{"compound": "Sr2HfRuO6", "space_group": "I4/m", "method": "DFT-LDA", "density of states N(E) averaged over approximately E_F ± 0.2 eV [states/eV per atom]": 0.328, "spin polarisation of the electronic states near the Fermi level [%]": -68.17, "maximum atom-resolved spin moment [Bohr magnetons]": 1.361}
{"compound": "MnFe2Co2", "space_group": "Fmmm", "system": "-2% biaxial strain in the (001) plane", "method": "GGA-PBEsol", "density of states N(E) averaged over approximately E_F ± 0.2 eV [states/eV per atom]": 1.364, "spin polarisation of the electronic states near the Fermi level [%]": -17.02, "maximum atom-resolved spin moment [Bohr magnetons]": 2.279}
{"compound": "WVS2Se2", "space_group": "P3m1", "system": "-1.2% biaxial strain in the (0001) plane", "method": "DFT-LDA", "density of states N(E) averaged over approximately E_F ± 0.2 eV [states/eV per atom]": 0.564, "maximum atom-resolved spin moment [Bohr magnetons]": 0.004}
{"compound": "Ag2CuGe", "space_group": "P3m1", "system": "at 5 GPa", "method": "DFT-LDA", "density of states N(E) averaged over approximately E_F ± 0.2 eV [states/eV per atom]": 0.312}